Simulation summary

## RuAl2 [I4/mmm], Pd substituting for Al, 5.56% Pd
DFT-LDA results
computed E$_{gap}$ (HOMO-LUMO): 0.000 eV

## InGa$_{2}$AsSb$_{2}$ [Imm2, No. 44], Si-for-As substitution (Si$_\text{As}$), x_Si = 20%
rMS-RPBEl results
computed E$_{gap}$ (HOMO-LUMO): 0.000 eV

## stannite Cu2ZnGeSe4 [I-42m], Ta substituting for Zn, 1 in 4
r2SCAN meta-GGA results
computed E$_{gap}$ (HOMO-LUMO): 0.000 eV

## AcAuAsH [P3m1, No. 156]
optPBE-vdW results
computed E$_{gap}$ (HOMO-LUMO): 0.037 eV

## In$_{2}$Ga$_{4}$As$_{5}$Sb [C2, No. 5], neutral As vacancy (V$_\text{As}$) (site 2 of 3), 24-atom supercell
optB88-vdW results
computed E$_{gap}$ (HOMO-LUMO): 0.000 eV

## graphite (C) [P6$_{3}$/mmc, No. 194], substitutional Co impurity (Co$_\text{C}$) (site 1 of 2), x_Co = 2.08%
HSE06 hybrid DFT results
computed E$_{gap}$ (HOMO-LUMO): 0.000 eV

## KGeH$_{3}$ [Pmn2$_{1}$, No. 31], neutral H vacancy (V$_\text{H}$) (site 2 of 2), 40-atom supercell
HSE06 hybrid DFT results
computed E$_{gap}$ (HOMO-LUMO): 1.764 eV
net spin magnetic moment per cell: 1 μB
maximum local spin moment: 0.070 μB

## Zn$_{2}$SeTe [Pmm2, No. 25], neutral Te-on-Zn antisite defect (Te$_\text{Zn}$) (next to 4 Te), 24-atom supercell
DFT-LDA results
computed E$_{gap}$ (HOMO-LUMO): 0.000 eV

## SrW$_{2}$O$_{6}$ (strontium tungsten oxide) [C2/m, No. 12]
optB88-vdW results
computed E$_{gap}$ (HOMO-LUMO): 1.389 eV

## In$_{3}$NP$_{2}$ [P3m1, No. 156], neutral In vacancy (V$_\text{In}$) (site 4 of 6), 36-atom supercell
r2SCAN meta-GGA results
computed E$_{gap}$ (HOMO-LUMO): 0.000 eV

## cubic CsCdCl$_{3}$, neutral Cs vacancy (V$_\text{Cs}$), 35-atom supercell
DD-RSH-CAM results
computed E$_{gap}$ (HOMO-LUMO): 0.000 eV

## Rb2KTlI4 [P2/m], neutral Tl vacancy, 32-atom cell
DD-r2SCANH results
remark: doubtful: the run may have ended in a false, metastable or unconverged electronic or spin state
computed E$_{gap}$ (HOMO-LUMO): 0.000 eV

## RbAgI$_{2}$ (rubidium silver iodide) [I$\bar{4}$m2, No. 119], Te-for-I substitution (Te$_\text{I}$), 1 out of 18
DD-RSH-CAM results
computed E$_{gap}$ (HOMO-LUMO): 2.377 eV
net spin magnetic moment per cell: 1 μB
maximum local spin moment: 0.597 μB

## PdGeS [Pca21], Tl substituting for Ge, 1 in 8
DFT-LDA results
computed E$_{gap}$ (HOMO-LUMO): 0.000 eV

## LaZnPS [R-3m], neutral Zn vacancy, 32-atom cell
LC-ωPBE results
computed E$_{gap}$ (HOMO-LUMO): 3.678 eV

## SnSb$_{2}$Te$_{4}$ [R$\bar{3}$m, No. 166], Co-for-Sb substitution (Co$_\text{Sb}$), 1 out of 8
r2SCAN meta-GGA results
computed E$_{gap}$ (HOMO-LUMO): 0.192 eV

## Hg$_{5}$ZnS$_{3}$Se$_{3}$ [P3m1, No. 156], Sb-for-Se substitution (Sb$_\text{Se}$) (site 1 of 3), 1 out of 9
GAM results
computed E$_{gap}$ (HOMO-LUMO): 0.000 eV

## In6P4AsSb [C2], neutral P vacancy (site 2 of 4), 36-atom cell
DFT (PBEsol) results
computed E$_{gap}$ (HOMO-LUMO): 0.000 eV

## InGa6As7 [Cm], P substituting for As (site 5 of 7), 1 in 21
DFT-LDA results
computed E$_{gap}$ (HOMO-LUMO): 0.000 eV

## Ca$_{4}$AuAgN$_{2}$ (calcium gold silver nitride) [Pm, No. 6], neutral Ag vacancy (V$_\text{Ag}$), 32-atom supercell
AM05 results
remark: doubtful: the moment doesn't fit the electron count, so bands are partly filled on this k-mesh
computed E$_{gap}$ (HOMO-LUMO): 0.000 eV

## MoGa$_{3}$ intermetallic [P4$_{2}$/mnm, No. 136], neutral Ga-on-Mo antisite defect (Ga$_\text{Mo}$), 32-atom supercell
r2SCAN meta-GGA results
computed E$_{gap}$ (HOMO-LUMO): 0.000 eV

## As2S5 [Fdd2], Cl substituting for S (next to 2 As), 1 in 30
PBE0 results
computed E$_{gap}$ (HOMO-LUMO): 2.588 eV
net spin magnetic moment per cell: 1 μB
maximum local spin moment: 0.359 μB

## Mn$_{2}$CoAl intermetallic [F$\bar{4}$3m, No. 216], Na-for-Mn substitution (Na$_\text{Mn}$) (next to 4 Co and 4 Mn), 1 out of 16
DFT (PBEsol) results
remark: doubtful: the moment doesn't fit the electron count, so bands are partly filled on this k-mesh
computed E$_{gap}$ (HOMO-LUMO): 0.000 eV

## CuBC4N4 [P-43m], Pt substituting for Cu, 1 in 4
HSE06 hybrid DFT results
computed E$_{gap}$ (HOMO-LUMO): 2.974 eV
net spin magnetic moment per cell: 1 μB
maximum local spin moment: 0.685 μB